Computed values

A-type La<sub>2</sub>O<sub>3</sub> (0001), film 6.0 angstroms in thickness
functional: PBE+D3
specific surface energy: 1.02 J/m2

SrAl<sub>2</sub>Si<sub>2</sub> (space group P-3m1), indium-for-silicon substitution (In<sub>Si</sub>), 1 in every 12 substituted
functional: DFT-PBEsol
substitutional energy: 1.06 eV